Simulation summary

| crystal | symmetry | system | functional | remark | formation energy ΔE$_f$ with the Fermi level at the center of the bandgap [eV] |
|---|---|---|---|---|---|
| CsAsSe$_2$ | Pbca | Se$_{\mathrm{i}}$, at the allowed chemical potentials that minimize its formation energy | r2SCAN+rVV10 with HSE06 band edges | further charges may be stable | 0.79 |
| wurtzite-derived magnesium germanium nitride | - | V$_{\mathrm{N}}$, Wyckoff 4a (0.1, 0.14, 0.41), at the chemical potential limit that most favors the defect | r2SCAN with HSE06 band edges | - | 1.71 |
| C$_9$H$_6$CrO$_3$ (benchrotrene) | P2$_1$/m | V$_{\mathrm{Cr}}$, reservoirs: phases into which the host would decompose | r2SCAN+rVV10 with HSE06 band edges | - | 1.29 |
| Ba$_6$SnNb$_4$O$_{18}$ (barium tin niobium oxide) | R-3m | V$_{\mathrm{Ba}}$, Wyckoff 6c, x = 0, y = 0, z = 0.36, in the chemical potential limit that most favors the defect | r2SCAN with HSE06 band edges | further charges may be stable | 0.89 |
| fluorite calcium difluoride | - | F$_{\mathrm{i}}$, at the allowed chemical potentials that minimize its formation energy | r2SCAN with HSE06 band edges | - | -0.70 |
| In$_2$(CN$_2$)$_3$ | R-3c | In$_{\mathrm{i}}$, reservoirs: phases into which the host would decompose | r2SCAN with HSE06 band edges | further charges may be stable | 0.61 |
| β-moly disilicide | - | Al$_{\mathrm{Si}}$, at the allowed chemical potentials that minimize its formation energy | r2SCAN with HSE06 band edges | Its formation energy is below zero at every Fermi level, so either the crystal takes up this defect in bulk, or a competing phase that would limit it isn't listed | -0.58 |
| 3R-tungsten(IV) sulfide | - | V$_{\mathrm{W}}$, at the allowed chemical potentials that minimize its formation energy | r2SCAN+rVV10 with HSE06 band edges | further charges may be stable | 3.51 |
| LaSeF (lanthanum fluoroselenide) | P6$_3$/mmc | Se$_{\mathrm{i}}$, at the allowed chemical potentials that minimize its formation energy | r2SCAN with HSE06 band edges | further charges may be stable | 2.42 |
| WO3 | P21/c | interstitial O, in the growth that favours it most | r2SCAN with HSE06 band edges | - | 2.71 |
| ordered Mg$_{0.5}$Zn$_{0.5}$S | Pmc2$_1$ | Al$_{\mathrm{Mg}}$, at the allowed chemical potentials that minimize its formation energy | r2SCAN with HSE06 band edges | - | -0.49 |
| wurtzite zinc monosulfide | - | Li$_{\mathrm{Zn}}$, at the allowed chemical potentials that minimize its formation energy | r2SCAN with HSE06 band edges | further charges may be stable | -0.21 |
| YAgTe2 | P-421m | interstitial H, in the growth that favours it most | r2SCAN+rVV10 with HSE06 band edges | - | 1.91 |
| Lu$_2$Si$_2$O$_7$ (lutetium disilicate) | C2/m | Al$_{\mathrm{Si}}$, at the allowed chemical potentials that minimize its formation energy | r2SCAN with HSE06 band edges | - | 0.27 |
| CuHg$_2$AlS$_4$ (copper mercury aluminum sulfide) | I-4 | N$_{\mathrm{S}}$, at the allowed chemical potentials that minimize its formation energy | r2SCAN with HSE06 band edges | - | 3.12 |
| NaErS$_2$ (sodium erbium sulfide) | R-3m | Cl$_{\mathrm{S}}$, at the allowed chemical potentials that minimize its formation energy | r2SCAN with HSE06 band edges | further charges may be stable | -0.62 |
| Sr2CoTaO6 | Fm-3m | Ta on Sr's site, in the growth that favours it most | r2SCAN with HSE06 band edges | further charges may be stable | 4.51 |
| YBS$_3$O$_{12}$ | C2/c | Be$_{\mathrm{B}}$, at the allowed chemical potentials that minimize its formation energy | r2SCAN with HSE06 band edges | further charges may be stable | -0.82 |
| InSiSe$_3$ | P-31m | V$_{\mathrm{Si}}$, at the allowed chemical potentials that minimize its formation energy | r2SCAN+rVV10 with HSE06 band edges | further charges may be stable | 1.31 |
| Aurivillius-phase SrBi2Ta2O9 | Cmc21 | N on O's site, site 8b at 0.16 0.32 0.48, in the growth that favours it most | r2SCAN with HSE06 band edges | further charges may be stable | 3.39 |
| gamma-trisilicon tetranitride | - | C$_{\mathrm{N}}$, at the allowed chemical potentials that minimize its formation energy | r2SCAN with HSE06 band edges | - | 2.41 |
| La$_4$Al$_2$O$_9$ (lanthanum aluminum oxide) | P2$_1$/c | Si$_{\mathrm{Al}}$, Wyckoff 4e, fractional coordinates (0.15, 0.19, 0.62), defect formation energy minimized over allowed chemical potentials | r2SCAN with HSE06 band edges | further charges may be stable | -1.37 |
| YF3 | P63/m | interstitial Cu, in the growth that favours it most | r2SCAN with HSE06 band edges | further charges may be stable | 1.53 |
| ScWN$_3$ (scandium tungsten nitride) | R3c | N$_{\mathrm{W}}$, reservoirs: phases into which the host would decompose | r2SCAN with HSE06 band edges | - | 3.99 |